BSi2As (I-42d, #122) ((001)-plane biaxial strain: -0.75%) was studied in GGA-PBEsol (remark: without LO-TO splitting), where its highest zone-center phonon equals 755 cm-1.